Simulation summary

| compound | system | method | remark | log10 of the net rate per site in s⁻¹ at 150 °C, ignoring competing reactions | log10 of the net rate per site in s⁻¹ at 250 °C, ignoring competing reactions | log10 of the net rate per site in s⁻¹ at 350 °C, ignoring competing reactions |
|---|---|---|---|---|---|---|
| methyl-functionalized amorphous SiO2 (model of SiOCH) with 2.8 Si-CH3/nm² and 1.4 OH/nm² | reaction O-[C6H15Si]* + Ru(EtCp)2 → O-Ru(EtCp)* + [C6H15Si]EtCp (Ru(EtCp)2 = bis(ethylcyclopentadienyl)ruthenium) at a full inhibitor layer of (tert-butyl)(dimethylamino)dimethylsilane (bound by SiMe2(tBu)(NMe2) + H* → SiC6H15* + C2H7N; 0.7 per nm²), 1.45 nm² surface unit cell, gas-phase pressure of 10 Pa | transition-state theory on ωB97M-V//r2SCAN+rVV10 | not checked against measurements; a structure isn't fully relaxed; from a constrained structure, not a true saddle; one patch of a glass that a learned potential made; the final products' energy is unknown; the slab may have a lower form; with estimated vibrations | -30.5 | -24.9 | -21.1 |